Simulation summary

Task: estimate the rev-vdW-DF2 result for BHF* → BH* + F* on Rh(211) (remark: a lower path, on which other bonds change too, may exist).
Answer: length of the breaking B-F bond in the transition state 1.98 Å, magnitude of the imaginary vibrational wavenumber at the saddle point, slab kept rigid 318 cm⁻¹, net atomic Bader charges summed over the adsorbate in the transition state -0.22 e and ZPE difference between transition state and initial state -0.03 eV

Task: estimate the rev-vdW-DF2 result for the reaction BF* + H* → HF* + B* on Ir(211).
Answer: length of the breaking B-F bond in the transition state 2.01 Å, F···H distance in the TS geometry (bond making) 0.97 Å, magnitude of the imaginary vibrational wavenumber at the saddle point, slab kept rigid 94 cm⁻¹, net atomic Bader charges summed over the adsorbate in the transition state 0.34 e and ZPE difference between transition state and initial state 0.03 eV

Q: What does rev-vdW-DF2 give for the elementary step BF(ads) + H(ads) → HF(ads) + B(ads) on Ru(0001)?
A: The length of the breaking B-F bond in the transition state is 1.65 Å, the F···H distance in the TS geometry (bond making) is 1.06 Å, the magnitude of the imaginary vibrational wavenumber at the saddle point, slab kept rigid is 655 cm⁻¹, the net atomic Bader charges summed over the adsorbate in the transition state is 0.15 e and the ZPE difference between transition state and initial state is -0.04 eV.